orthorhombic GaAl2PAs2 [#44], (010)-oriented surface, film 18.0 angstroms in thickness
functional: PBE+SOC
ionization energy: 5.22 eV

trigonal HfZr2N3 [#164]
functional: DFT (PBEsol)
remark: without LO-TO splitting
highest-frequency Γ mode without LO–TO splitting: 530 cm⁻¹

trigonal Mo2SSe3 [#156], substitutional Sc on the Mo site (ScMo) (next to 6 Se), 1 in every 8 substituted
functional: PET-OMat-S+D3(BJ) (machine-learned potential)
substitution energy: -0.25 eV

monoclinic SnGeSi2O8 [#6]
functional: SevenNet-0 (machine-learned potential)
ΔEf: -2.06 eV atom⁻¹

WZ InP, (10-10)-oriented surface, film 3.6 angstroms in thickness
functional: DFT (PBEsol)
ionization energy: 5.30 eV
experimental value: InP (F-43m): ionisation energy 5.7 eV (photoemission threshold)

cubic CsKS [#216], (110)-oriented surface, film 13.7 angstroms in thickness
functional: RPBE
electron affinity (EA): 0.70 eV

Si3H, two-dimensional (2D) nanosheet, Cl-terminated in place of the outermost H
functional: DFT (PBEsol)
ionization energy: 5.67 eV

cubic TaCoW2 [#216], neutral W vacancy defect (VW) (next to 4 Co and 4 W), 32 atoms per supercell
functional: DFT-LDA
remark: not the ground state
density of states N(E) averaged over approximately EF ± 0.4 eV: 0.907 states/eV per atom
spin polarisation near the Fermi level: -2.14 %
total spin magnetic moment of the cell: 7.711 μ_B
largest on-site spin moment: 1.055 μ_B

InP3 [R-3m], As substituting for P, 16.7% As
functional: DFT (PBE)
remark: doubtful
density of states N(E) averaged over approximately EF ± 0.4 eV: 0.155 states/eV per atom

monoclinic Mn2Fe3Pt3Ni4 [#6]
functional: DFT-LDA
density of states N(E) averaged over approximately EF ± 0.4 eV: 1.400 states/eV per atom
spin polarisation near the Fermi level: 5.08 %
largest on-site spin moment: 2.893 μ_B

MgCdZn2O4 [Amm2], (010) surface, 8.0 Å film
functional: r2SCAN meta-GGA
surface energy γ: 2.27 J/m²

orthorhombic Ag2Se [#63], (100)-oriented surface, film 9.0 angstroms in thickness
functional: DFT-LDA
mean distance to the closest neighbouring atom: 2.547 angstrom
slab thickness between the outermost nuclei: 7.242 angstrom
minimum atomic pair distance r_min: 2.472 angstrom

monoclinic Ba2LaTaO6 [#12], (010)-oriented surface, film 12.1 angstroms in thickness
functional: DFT (PBEsol)
surface energy γ: 1.08 J/m²

EuGe2-type CaSi2 [P-3m1]
functional: DFT-LDA
density of states N(E) averaged over approximately EF ± 0.2 eV: 0.198 states/eV per atom
Fermi-surface average of vF: 6.400 10⁵ m/s

orthorhombic Hf2Ti7 [#38], (010)-oriented surface, film 13.6 angstroms in thickness
functional: DFT (PBE)
remark: doubtful: it includes the strain energy of another functional's geometry
surface energy γ: 2.13 J/m²

4H-GaSe, two-dimensional (2D) nanosheet, 2-layer stack
functional: HSE06 hybrid DFT
electron affinity (EA): 3.58 eV
experimental value: GaSe (phase not stated): electron affinity 3.35 eV

tetragonal Sr2H2BrCl [#99]
functional: DFT (PBE)
εs: 10.1

B1 ZnO, (110)-oriented surface, film 9.1 angstroms in thickness
functional: HSE06 hybrid DFT
ionization energy: 6.14 eV
experimental value: ZnO (P63mc): ionisation energy 7.92 eV

rhombohedral GeSiCSn [#160], (11-20)-oriented surface, film 7.5 angstroms in thickness
functional: rSCAN
electron affinity (EA): 4.41 eV

zinc blende AlP [#216]
functional: DFT-LDA
bulk modulus B0: 90 GPa
experimental value: bulk modulus 95 GPa

GeSb2Te4 [R3m]
functional: r2SCAN+rVV10
lattice parameter a: 4.248 angstrom
c-axis lattice parameter: 42.01 angstrom

monoclinic HfSi2N4 [#9]
functional: DFT (PBE)
remark: doubtful: it includes the strain energy of another functional's geometry
ΔEf: -1.26 eV atom⁻¹

orthorhombic Ge2N2O [#36], (010)-oriented surface, film 11.6 angstroms in thickness
functional: PBE0@PBE
calculated energy gap: 3.99 eV

triclinic In2Ga2Se3Te [#1], neutral Se-on-Te antisite defect (SeTe), biaxially strained by +1% in the (100) plane (ordered-cell indices), supercell of 32 atoms
functional: B3LYP
calculated widest DOS gap near the Fermi level EF: 1.130 eV
calculated ε(lowest unoccupied) − ε(highest occupied): 1.130 eV

rhombohedral CdMnSSe [#160]
functional: DFT (PBE)
remark: not the ground state
net magnetization: 1.25 μB per atom

rhombohedral Al7P4As3 [#160], substitutional Sn on the P site (SnP) (site 1 of 4), 25% Sn-doped
functional: r2SCAN+D3(BJ)
remark: doubtful
total spin magnetic moment of the cell: 0.306 μ_B
largest on-site spin moment: 0.115 μ_B

CdHgBeTe3 [P3m1], (11-20) surface, 4.5 Å film
functional: HSE06@PBE
calculated smallest direct gap: 2.597 eV

calcite CaCO3, substitutional Cl on the O site (ClO), 1 in every 24 substituted
functional: DFT (PBEsol)
total spin magnetic moment of the cell: 1 μ_B
largest on-site spin moment: 0.195 μ_B

monoclinic Ga4Al2PN5 [#5]
functional: mBJ
calculated energy gap: 2.02 eV

monoclinic SnGe2N4 [#11], (010)-oriented surface, film 4.8 angstroms in thickness
functional: MACE-MPA-0+D3(BJ) (machine-learned potential)
surface energy γ: 1.75 J/m²

rhombohedral GeSi5C2 [#160], (11-20)-oriented surface, film 4.9 angstroms in thickness
functional: PBE+D3(BJ)
density of states N(E) averaged over approximately EF ± 0.2 eV: 0.271 states/eV per atom

cubic Ag3AsS4 [#215], substitutional Ge on the As site (GeAs), 1 in every 4 substituted
functional: PET-MAD-S 1.6 (machine-learned potential)
substitution energy: -1.06 eV